Computed values

When an O atom (bonded to 2 In and 1 Ga at 1.83 to 2.21 Å) in amorphous InGaZnO4 (defect-free quenched configuration #8) is calculated with HSE06 on r2SCAN geometries (remark: such values missed their lab check; a learned potential made the glass), the quadrupole coupling C_Q of ¹⁷O is -5.23 MHz.